Calculated properties

When cesium hexafluoroosmate(V) (#166) (uniaxial [11̄00] strain of +1%) is calculated with TPSS, the net magnetic moment μ is 0.38 Bohr magnetons per atom.
When Cu1 Ru4 (#87) (under +1.8% shear between [100] and [001]) is calculated with r2SCAN, the mean density of states in a window of roughly ±0.2 eV centred on EF is 1.212 states/eV per atom, the strain-induced change in total energy is 2.303 meV per atom and the shear stress τ is 3.061 GPa.
When Mo8Co (I4/mmm) is calculated with r2SCAN, the mean density of states in a window of roughly ±0.2 eV centred on EF is 0.717 states/eV per atom, the spin polarization around the Fermi energy is 9.33 %, the arithmetic mean of the Voigt and Reuss shear moduli is 110.7 GPa, the VRH Young's modulus is 290.6 GPa, the c11 is 412.9 GPa and the c12 is 178.8 GPa.
When Al2 Co3 Zr1 (#123) is calculated with r2SCAN (remark: without LO-TO splitting), the top zone-centre optical mode is 393 cm⁻¹.
We ran optB86b-vdW on Cd1 Pb2 S2 Se1 (#44) and found that its conduction-band effective mass is 0.18 mₑ.
When Cd5 Hg1 O6 (#12) (+1.6% (001) biaxial strain) is calculated with LAK, the mean density of states in a window of roughly ±0.4 eV centred on EF is 0.245 states/eV per atom.
We ran PBEsol on Ag1 Al2 Cu2 Ni3 (#47) and found that its lowest q = 0 optical phonon frequency ν_opt (minus sign if imaginary) is 116.9 cm⁻¹.
When Mn1 Se8 Ti1 (#89) is calculated with LDA (remark: without LO-TO splitting), the top zone-centre optical mode is 300 cm⁻¹.
We ran HSE06 on Ga1 Li1 S4 Zn2 (#121) (-0.8% (100) biaxial strain) and found that its calculated band gap is 3.73 eV.
We ran sX-LDA on C₁₆H₃₀Si₂ (#2) (at 1.5 gigapascals) (remark: doubtful) and found that its harmonic mean of the directional hole effective masses is 2.854 mₑ.
When Mo3Ru3AgAl (Pmm2) (+4.5% shear strain between [010] and [001]) is calculated with WC, the mean density of states in a window of roughly ±0.2 eV centred on EF is 0.951 states/eV per atom.
We ran PBEsol on L12 PtCo₃ (under biaxial strain of -2.4% in the (110) plane, other dimensions fixed) and found that its mean nearest-neighbour distance is 2.488 Å, its min. Pt–1NN distance is 2.488 Å and its longest Pt–neighbour distance in the first coordination sphere is 2.549 Å.